Simulation summary

DFT-r2SCAN run on tetragonal Nb21S8 (niobium sulfide) (space group #87), temperature: 300 K (remark: metallic, and in good metals electrons carry most of the heat; the lattice part leaves out scattering by electrons, so may be too high) finished: lattice thermal conductivity = 8.2 W/(m K), lattice thermal conductivity κl in the absence of isotopic disorder = 8.2 W/(m K), κL at 100 nm grain size = 5.3 W/(m K), lattice thermal diffusivity αL = 3.6 mm²/s, constant-volume volumetric heat capacity ρc_v = 2.28 MJ/(m³ K), anharmonic phonon linewidth as a percentage of phonon frequency (weighted by heat capacity) = 0.74